Calculated properties

amorphous SiO2 with 4.1 OH/nm², band of the Si-O stretch of OH bonded to Si (mixed with the bend of OH bonded to Si; motion of the slab's own bonds; the higher in wavenumber of 2 such; one mode per cell) at the reacting site before the step O-H* + SiMe3(NMe2) → O-SiMe2(NMe2)* + CH4, cell covering 1.5 square nanometres; DFT-PBEsol (remark: not checked against measurements; one small patch, and a learned potential made the glass; rough, from few k-points); IR band intensity per simulation cell (sum over both field directions parallel to the surface) 41 km/mol